First-principles data

Rh7Pt intermetallic in Immm by r²SCAN → length of lattice vector a 5.397 Å, cell parameter along the b axis 5.401 Å, lattice parameter c 7.634 Å, crystal density 13.66 g/cm^3, ⟨dNN⟩ 2.699 Å, average distance between Pt and its 12 nearest neighbours 2.699 Å
Pt2SbSe3 in P-3, Mn substituting for Sb, 1 in 6 by r²SCAN → length of lattice vector a 7.653 Å, lattice parameter c 5.044 Å, average distance from the dopant site to its 6 nearest neighbors 2.837 Å, volumetric strain based on volume per atom -0.829 %
Pb4S2SeTe in Pmm2, Bi substituting for Te, 1 in 4 by r²SCAN → length of lattice vector a 4.361 Å, cell parameter along the b axis 6.135 Å, lattice parameter c 8.897 Å, average distance from the dopant site to its 6 nearest neighbors 3.173 Å, volumetric strain based on volume per atom 0.127 %
Ga2Al3P5 (gallium aluminum phosphide) in C2, Si(Al) center (site 2 of 2), on 1 of 9 sublattice sites by r²SCAN → length of lattice vector a 12.18 Å, cell parameter along the b axis 5.468 Å, lattice parameter c 8.613 Å, average distance from the dopant site to its 4 nearest neighbors 2.278 Å, volumetric strain based on volume per atom -1.132 %
ZrTiZnGa intermetallic in I-4m2 by r²SCAN → length of lattice vector a 4.180 Å, lattice parameter c 7.741 Å
Zn3Pd5 intermetallic in Cmmm by r²SCAN → length of lattice vector a 6.812 Å, cell parameter along the b axis 8.235 Å, lattice parameter c 4.087 Å, crystal density 10.55 g/cm^3, ⟨dNN⟩ 2.618 Å, average distance between Zn and its 12 nearest neighbours 2.752 Å
HfV6Ge6 (hafnium vanadium germanide) in P6/mmm by r²SCAN → length of lattice vector a 5.151 Å, lattice parameter c 8.391 Å
Ba5V5O14 (barium vanadium oxide) in P-3m1, Rh(V) center (site 1 of 3), on 1 of 5 sublattice sites by r²SCAN → length of lattice vector a 5.768 Å, lattice parameter c 12.10 Å, average distance from the dopant site to its 6 nearest neighbors 2.036 Å, volumetric strain based on volume per atom 0.436 %
Sc2RuZn2 in I4/mmm by r²SCAN → length of lattice vector a 3.233 Å, lattice parameter c 16.21 Å, crystal density 6.308 g/cm^3, ⟨dNN⟩ 2.694 Å, separation of the closest pair of atoms 2.621 Å
Pt3Ag intermetallic in C2/m by r²SCAN → length of lattice vector a 4.791 Å, cell parameter along the b axis 2.766 Å, lattice parameter c 9.584 Å
Y3AlO6 (yttrium aluminum oxide) in Cmc2_1 by HSE → length of lattice vector a 8.805 Å, cell parameter along the b axis 11.04 Å, lattice parameter c 5.341 Å
Ta5W4Zn intermetallic in P4/mmm by r²SCAN → length of lattice vector a 3.252 Å, lattice parameter c 15.74 Å, crystal density 17.01 g/cm^3, ⟨dNN⟩ 2.779 Å, separation of the closest pair of atoms 2.753 Å